First-principles data

half-Heusler IrTiSb
functional: PBEsol
directionally averaged hole effective mass (harmonic mean): 0.576 m_0
Hill-averaged shear modulus G_H: 67.95 GPa
Young's modulus E in the Hill approximation: 180.3 GPa
C11: 254.4 GPa
C12: 132.9 GPa

Ba (space group Im-3m)
functional: PBEsol
EPC constant λ: 0.272
electron MFP at room temperature: 9.343 nm